At the DFT (LDA) level, rock-salt SnSb (Fm-3m) (remark: doubtful: it includes the strain energy of another functional's geometry) shows an E_f of 0.0 eV/atom.
According to SCAN, Zr₄CBi₄ (I4/mmm) (remark: doubtful: it includes the strain energy of another functional's geometry) has an E_f of 0.2 eV/atom.
At the PET-OMat-S (machine-learned potential) level, NaAsSe₂ (R-3m) shows an E_f of -0.5 eV/atom.
According to DFT-PBE, rutile GeO₂ (P4₂/mnm) has an E_f of -1.5 eV/atom. Experiment gives it a formation enthalpy of -138.7 kcal/mol (tetragonal, 298 K).
At the PET-MAD-S 1.6 (machine-learned potential) level, AuGaSeTe (P3m1) shows an E_f of -0.2 eV/atom.
According to PBE+U, FeCo₃Ni₈O₁₆ (R3m) has an E_f of -1.2 eV/atom.
According to DFT (LDA), Pt8GeSi3 (P2/m) (remark: doubtful: it includes the strain energy of another functional's geometry) has an E_f of -0.7 eV/atom.
At the PET-OMAD-S (machine-learned potential) level, NbW (Cmmm) shows an E_f of 0.0 eV/atom.
According to PW91, TiIrRu2Si4 (Pm) has an E_f of -0.5 eV/atom.
At the DFT-PBE level, Cu₂NiAl (F-43m) shows an E_f of -0.3 eV/atom.
At the MACE-MPA-0 (machine-learned potential) level, AlInGa₂O₆ (R3) shows an E_f of -2.2 eV/atom.
At the optB88-vdW level, Hf₃MoTi₂N₆ (C2/m) shows an E_f of -1.8 eV/atom.
At the DFT (LDA) level, InGa₂AlAs₄ (Pm) shows an E_f of -0.3 eV/atom.
According to MACE-MPA-0 (machine-learned potential), a sheet of InNbN2Br2 has an E_f of -0.6 eV/atom.
At the DFT (LDA) level, TiPtSe₄ (P-3m1) (remark: doubtful: it includes the strain energy of another functional's geometry) shows an E_f of -0.7 eV/atom.
At the DFT-PBEsol level, Pb2HfTiO6 (I4mm) shows an E_f of -2.5 eV/atom.
At the PET-OMat-S (machine-learned potential) level, Pb₂Hg₆SeSTe₆ (R3m) shows an E_f of -0.2 eV/atom.
At the RPBE level, B2 WMo (Pm-3m) shows an E_f of 0.0 eV/atom.
At the DFT (LDA) level, scotlandite (PbSO₃) (remark: doubtful: it includes the strain energy of another functional's geometry) shows an E_f of -1.6 eV/atom. In experiments on PbSO3 (phase not stated), the formation enthalpy is -669.9 kJ/mol (298 K).
At the PBEsol+D3(BJ) level, AlB₂As₃ (P-6m2) (remark: doubtful: it includes the strain energy of another functional's geometry) shows an E_f of 0.3 eV/atom.
According to WC, SiC (P6₃/mmc) has an E_f of 0.5 eV/atom. When SiC (phase not stated) is measured, the formation enthalpy is -65 kJ/mol (298 K).
According to DFT-PBE, SrHfSb₂Se₂ (P4mm) has an E_f of -0.9 eV/atom.
At the vdW-DF2 level, SiAl₂ (P-3m1) (remark: doubtful: it includes the strain energy of another functional's geometry) shows an E_f of 0.4 eV/atom.
At the PET-OMat-S+D3(BJ) (machine-learned potential) level, Hg₃Zn₃STe₅ (P3m1) shows an E_f of -0.2 eV/atom.
At the MACE-MPA-0 (machine-learned potential) level, CsAgO (I4/mmm) (initialized in the I4/m phase) shows an E_f of -0.9 eV/atom.
According to MACE-MPA-0 (machine-learned potential), SnPb₃Ge₄ (P-43m) has an E_f of 0.2 eV/atom.
According to DFT-PBE, LaTiBiO₆ (P312) has an E_f of -2.3 eV/atom.
According to rSCAN, CdHfCl₆ (R-3m) (remark: doubtful: it includes the strain energy of another functional's geometry) has an E_f of -1.8 eV/atom.
At the optB88-vdW level, CoAgCu (P3m1) shows an E_f of 0.3 eV/atom.
According to MS2, HfO2 (Pca21) (remark: doubtful: it includes the strain energy of another functional's geometry) has an E_f of -3.7 eV/atom. In experiments on HfO2 (hafnia), the formation enthalpy is -1113 kJ/mol (298.15 K).
According to DFT-PBEsol, In₄NSb₃ (Cm) has an E_f of 0.1 eV/atom.
At the PET-MAD-S 1.6 (machine-learned potential) level, Na4PNI2 (P3m1) shows an E_f of -0.9 eV/atom.